Calculated properties

strontium phosphide (Sr5P8) (space group No. 12) was studied in Boltzmann equation in r²SCAN+rVV10, where its wave-like tunneling fraction of the lattice thermal conductivity at 300 K from the Boltzmann transport equation with r2SCAN equals 4.37 %, its max-to-min anisotropy ratio of the phonon thermal conductivity at 300 K from r²SCAN BTE calculations equals 1.11, its smallest principal value of the lattice thermal conductivity tensor at 300 K from the Boltzmann transport equation with r²SCAN equals 3.05 W/m-K, its mean ratio of phonon line width to phonon frequency at 300 K (DFT-BTE, r2SCAN) equals 2.00 % and its average lattice thermal conductivity at 300 K from the Boltzmann transport equation with r2SCAN equals 3.18 W/m-K.
Within r²SCAN with the coupling to phonons, lanthanum platinum arsenide (LaPt8As2) (space group No. 12) is found to have a r2SCAN Sommerfeld coefficient of 15.32 mJ/(mol K²).
Within HSE06, lithium yttrium sulfide (Li3YS3) (space group No. 148) is found to have a Δn at 193 nm (HSE06 bands) of 0.089 and a n(193 nm, HSE06) of 2.35.
Within DD-RSH-CAM with spin-orbit coupling, Zn2SnSe4 (space group I-42m) is found to have a theoretical DD-RSH-CAM direct–fundamental gap difference Eg,dir − Eg of 0.00 eV.